First-principles data

Sc2GaN3 (I4/mmm), Zr dopant on a Ga site (Zr_Ga), sublattice concentration 1/5 by PBEsol → substitution energy -3.8 eV
ordered Hf0.25Zr0.75O2 (Amm2), Ti dopant on a Zr site (Ti_Zr) (site 2 of 2), sublattice concentration 1/6 by PET-OMat-S (machine-learned potential) → substitution energy 1.4 eV
Ti3O (P-31c), N substituting for O (site 1 of 2), 1 in 12 by SevenNet-l3i5 (machine-learned potential) → substitution energy 2.2 eV
InB2AlP4 (Amm2), Sn substituting for Al (site 1 of 2), 1 in 4 by SevenNet-l3i5 (machine-learned potential) (remark: doubtful: it relaxed to a cell whose proportions differ from the given one's by over 8%) → substitution energy 1.5 eV